SevenNet-0 (machine-learned potential) gives YCu$_{2}$BiO$_{2}$Se$_{2}$ (Cm, #8) a V/N of 17.1 Å^3/atom. mBEEF predicts that Pd$_{3}$Sn$_{7}$ (Im-3m, #229) has a V/N of 22.2 Å^3/atom. PET-OMat-S (machine-learned potential) gives Ir$_{2}$InB (Cmcm, #63) (+1% uniaxial strain along [010]) a V/N of 14.1 Å^3/atom. DFT (PBEsol) predicts that Sr$_{4}$N$_{2}$HBr (R-3m, #166) has a V/N of 21.5 Å^3/atom.